Calculated properties

We ran r²SCAN on Hf2CuCd in P4mm and found that its net magnetization is 0.00 μ_B/atom.
When In2MgNi2Sn in R3m, #160 is calculated with r²SCAN, the net magnetization is 0.00 μ_B/atom.